r2SCAN fit to orders, Monte Carlo run on tetragonal Li2MnF3 [No. 123], transition: Néel finished: T_N from exchange constants fitted to spin-configuration energies = 50 K
r2SCAN+U fit to orders, Monte Carlo run on rock-salt CoO [Fm-3m] finished: T_N from exchange constants fitted to spin-configuration energies = 283 K [expt.: Néel temperature 291 K (cubic)]
r2SCAN fit to orders, Monte Carlo run on orthorhombic CsFeO2 [No. 19], transition: Néel finished: T_N from exchange constants fitted to spin-configuration energies = 1187 K
r2SCAN+U fit to orders, Monte Carlo run on rhombohedral CrVO3 [No. 148], transition: Néel finished: T_N from exchange constants fitted to spin-configuration energies = 144 K [expt.: CrVO3 (phase not stated): Néel temperature 163 K (approximate)]
r2SCAN fit to orders, Monte Carlo run on orthorhombic K2Ba3Nb2Re2O13 [No. 63], transition: Néel finished: T_N from exchange constants fitted to spin-configuration energies = 159 K
r2SCAN+U fit to orders, Monte Carlo run on NiTeO4 [P21/c], transition: Néel finished: T_N from exchange constants fitted to spin-configuration energies = 48 K
r2SCAN+U fit to orders, Monte Carlo run on orthorhombic Cu3GeSi2O9 [No. 51], transition: Néel finished: T_N from exchange constants fitted to spin-configuration energies = 16 K
r2SCAN+U fit to orders, Monte Carlo run on tetragonal BeMn8SiB10O24Te2 [No. 81], transition: Néel finished: T_N from exchange constants fitted to spin-configuration energies = 18 K
r2SCAN+U fit to orders, Monte Carlo run on tetragonal TaMo2O6 [No. 102], transition: Néel finished: T_N from exchange constants fitted to spin-configuration energies = 146 K
r2SCAN fit to orders, Monte Carlo run on LiSr3OsO6 [R-3c], transition: Néel finished: T_N from exchange constants fitted to spin-configuration energies = 98 K
r2SCAN fit to orders, Monte Carlo run on TlRuO3 [R-3], transition: Néel finished: T_N from exchange constants fitted to spin-configuration energies = 379 K
r2SCAN fit to orders, Monte Carlo run on orthorhombic Li2GeIrO6 [No. 34], transition: Néel finished: T_N from exchange constants fitted to spin-configuration energies = 173 K
r2SCAN+U fit to orders, Monte Carlo run on tetragonal manganese dioxide (MnO2) [No. 87], transition: Néel finished: T_N from exchange constants fitted to spin-configuration energies = 106 K [expt.: Néel temperature 24.5 K (α, bulk)]
r2SCAN fit to orders, Monte Carlo run on Fe3GaO6 [P-1], transition: Néel finished: T_N from exchange constants fitted to spin-configuration energies = 605 K
r2SCAN+U+rVV10 fit to orders, Monte Carlo run on orthorhombic molybdenum tribromide (MoBr3) [No. 70], transition: Néel finished: T_N from exchange constants fitted to spin-configuration energies = 20 K